Computed values

crystal; space group; case; method; result
tetragonal Ti4PdAg3; P4/mmm, No. 123; cell parameters taken from Sc4PdAg3; DFT (r2SCAN); "mean NN distance 2.910 angstrom; first-shell ⟨d⟩ at the Ti site 3.045 angstrom"
orthorhombic InAl5P6; C222, No. 21; cell parameters taken from InAl5As6; DFT (r2SCAN); "mean NN distance 2.472 angstrom; mean bond length between the P site and its 4 nearest neighbours 2.489 angstrom"
rhombohedral Sn4CdSeTe4; R3m, No. 160; cell parameters taken from Sn4GeSeTe4; DFT (r2SCAN); "mean NN distance 2.982 angstrom; mean bond length between the Cd site and its 6 nearest neighbours 3.044 angstrom"
Ba2La2InGa3Al4; I4mm; on the lattice of Ba2Sr2InGa3Al4; DFT (PBEsol); "mean NN distance 2.915 angstrom; mean bond length between the La site and its 8 nearest neighbours 3.239 angstrom"
2Ha-tantalum diselenide; -; under +2.25% shear between [1-100] and [0001]; r2SCAN+D3(BJ); "mean NN distance 2.589 angstrom; shortest Se nearest-neighbour distance 2.589 angstrom; maximum first-shell bond length around selenium 2.594 angstrom"
InSH; P-6m2; on the lattice of LaSH; DFT (r2SCAN); "mean NN distance 2.560 angstrom; mean bond length between the In site and its 3 nearest neighbours 2.316 angstrom"
monoclinic SrAl4S7; C2/c, No. 15; +2% strain along [010], no Poisson relaxation; DFT (r2SCAN); "mean NN distance 2.298 angstrom; shortest Sr nearest-neighbour distance 2.954 angstrom; maximum first-shell bond length around strontium 3.404 angstrom"
trigonal EuMn2Sb2; P3m1, No. 156; -; DFT (PBEsol); "mean NN distance 2.710 angstrom; unit cell dimension a 4.382 angstrom"